First-principles data

1. B-doped wurtzite AlN with B on 8.33% of cation sites, (0001) layer under equibiaxial strain of +2%, one Al44B4N48 special quasi-random cell, domain-wall-free polarity inversion through the h-BN-like layered structure: PBEsol Psp (half the switching charge along c) 128.0 μC cm⁻²
2. wurtzite GaN with Sc on 50% of the cation sites, with the dopants confined to every second basal plane, stress-free, Ga24Sc24N48 cell, uniform polarization reversal through the layered hexagonal structure: r²SCAN Psp (half the switching charge along c) 108.0 μC cm⁻²
3. Gd-doped wurtzite AlN with Gd on 8.33% of cation sites, σ = 0, Al44Gd4N48 SQS (one configuration), homogeneous P reversal, wurtzite → h-BN-like → inverted wurtzite: r²SCAN Psp (half the switching charge along c) 127.1 μC cm⁻²
4. Sc-doped wurtzite GaN with Sc on 25% of cation sites, (0001) layer under equibiaxial strain of +1%, one Ga36Sc12N48 special quasi-random cell, domain-wall-free polarity inversion through the h-BN-like layered structure: r²SCAN Psp (half the switching charge along c) 116.5 μC cm⁻²
5. Ga-doped wurtzite Al0.67Sc0.33N with Ga on 8.33% of cation sites, (0001) layer under equibiaxial strain of 0%, one Al28Sc16Ga4N48 special quasi-random cell, domain-wall-free polarity inversion through the h-BN-like layered structure: PBEsol Psp (half the switching charge along c) 110.0 μC cm⁻²
6. B-doped wurtzite GaN with B on 4.17% of cation sites, (0001) layer under equibiaxial strain of 0%, one Ga46B2N48 special quasi-random cell, domain-wall-free polarity inversion through the h-BN-like layered structure: r²SCAN+rVV10 Psp (half the switching charge along c) 136.5 μC cm⁻², mean anion displacement between the two polarization states, relative to the cations 1.267 Å, effective charge of an anion over its travel -2.97 e
7. polar orthorhombic (Pca21) HfO2, stress-free, uniform polarization reversal through the tetragonal structure: PBEsol Psp (half the switching charge along c) 54.4 μC cm⁻²
8. Y-doped wurtzite Al0.75Sc0.25N with Y on 8.33% of cation sites, (0001) layer under equibiaxial strain of +1%, one Al32Sc12Y4N48 special quasi-random cell, domain-wall-free polarity inversion through the h-BN-like layered structure: r²SCAN+rVV10 Psp (half the switching charge along c) 102.3 μC cm⁻², mean anion displacement between the two polarization states, relative to the cations 0.993 Å, effective charge of an anion over its travel -3.05 e
9. B-doped wurtzite GaN with B on 16.7% of cation sites, (0001) layer under equibiaxial strain of -2%, one Ga40B8N48 special quasi-random cell, domain-wall-free polarity inversion through the h-BN-like layered structure: PBEsol Psp (half the switching charge along c) 149.9 μC cm⁻²
10. wurtzite Al0.75Sc0.25N doped with Zn on 12.5% of cation sites and charge-compensated by vacancies on 4.17% of the N sites, σ = 0, Al30Sc12Zn6N46 SQS (one configuration), homogeneous P reversal, wurtzite → h-BN-like → inverted wurtzite: PBEsol Psp (half the switching charge along c) 100.4 μC cm⁻²
11. Sc-doped wurtzite AlN with Sc on 8.33% of cation sites, (0001) layer under equibiaxial strain of +3%, one Al44Sc4N48 special quasi-random cell, domain-wall-free polarity inversion through the h-BN-like layered structure: r²SCAN Psp (half the switching charge along c) 114.1 μC cm⁻²
12. Sc-doped wurtzite GaN with Sc on 33.3% of cation sites, (0001) layer under equibiaxial strain of -3%, one Ga32Sc16N48 special quasi-random cell, domain-wall-free polarity inversion through the h-BN-like layered structure: r²SCAN Psp (half the switching charge along c) 131.1 μC cm⁻²
13. B-doped wurtzite AlN with B on 16.7% of cation sites, (0001) layer under equibiaxial strain of +1%, one Al40B8N48 special quasi-random cell, domain-wall-free polarity inversion through the h-BN-like layered structure: LDA Psp (half the switching charge along c) 139.6 μC cm⁻²
14. Ga-doped wurtzite Al0.67Sc0.33N with Ga on 33.3% of cation sites, σ = 0, Sc16Al16Ga16N48 SQS (one configuration), homogeneous P reversal, wurtzite → h-BN-like → inverted wurtzite: LDA Psp (half the switching charge along c) 115.6 μC cm⁻²
15. Gd-doped wurtzite GaN with Gd on 8.33% of cation sites, (0001) layer under equibiaxial strain of -3%, one Ga44Gd4N48 special quasi-random cell, domain-wall-free polarity inversion through the h-BN-like layered structure: LDA Psp (half the switching charge along c) 143.3 μC cm⁻²
16. B-doped wurtzite Al0.67Sc0.33N with B on 8.33% of cation sites, (0001) layer under equibiaxial strain of -1%, one Al28Sc16B4N48 special quasi-random cell, domain-wall-free polarity inversion through the h-BN-like layered structure: PBEsol Psp (half the switching charge along c) 103.1 μC cm⁻²